Simulation summary

Q: What does LDA give for Ti4NbMo3Fe4 (P2/m) (pressure: 4 GPa)?
A: The computed bandgap is 0.0 eV.

Task: estimate the SCAN0 result for Fr4CuBr3 (Cmmm).
Answer: computed bandgap 3.4 eV

Task: estimate the PBEsol result for Ca2AuO2I (R-3m) (biaxially strained by -0.75% in the (10-10) plane).
Answer: onset of the high-absorption region (α ≥ 10/μm) 3.109 eV, reflectivity R(λ = 589 nm) 18.16 %, refractive index at 589 nm 2.485, extinction coefficient at 589 nm 0.000, refractive index at 193 nm 2.302 and extinction coefficient at 193 nm 1.370

Task: estimate the vdW-DF2 result for V3Ti2Se7Te3 (P3m1).
Answer: DOS near E_F (about ±0.4 eV) 0.702 states/eV per atom, spin polarization ratio near the Fermi energy 40.14 % and largest on-site spin moment 1.236 Bohr magnetons